Calculated properties

With PET-OMAD, we obtain for ScZrN2 (P4/mmm) a thermal pressure coefficient at 300 K from a machine-learning potential of 3.88 MPa/K.

Calculations on Mn3Sr2O8 (C2/m, monoclinic) with PET-OMat yield a thermal pressure coefficient at 300 K from a machine-learning potential of 2.68 MPa/K.

Calculations on delafossite cuprous chromite with PET-OMat yield a thermal pressure coefficient at 300 K from a machine-learning potential of 2.38 MPa/K.